InScN2 (P3m1), on the lattice of InGaN2 by PW91 -> hole mass (harmonic mean over directions) 0.496 m_e
Pt4Co2Ge3 (Amm2) by PBE -> density 14.10 g/cm³, mean distance to the nearest neighbour 2.442 Å, lattice constant a 3.671 Å, lattice constant b 10.91 Å, lattice constant c 6.563 Å, mean distance from the Co site to its 4 nearest neighbours 2.418 Å
Ta2W3N5 (P-6m2), +1.6% equibiaxial strain in (0001) by PBE -> density of states within about 0.2 eV of the Fermi level 0.380 states/eV per atom, energy relative to the unstrained cell 10.95 meV/atom, mean in-plane stress, positive in tension 10.24 GPa
Pt2Pd2GeSi3 (Pm) by PBE -> volume 16 Å³/atom